crystal & case & theory & remark & classical barrier for hole capture at charge state -1 (configuration-coordinate diagram) [eV] \\
\hline
zinc-blende ZnTe & nickel-on-zinc substitution (Ni_Zn), spin-polarized, total moment 2 μB at charge state 0 and 1 μB at charge state -1 & DD-r²SCAN & from an extrapolated curve; such barriers missed their lab check, and real ones can be far lower & 1.82 \\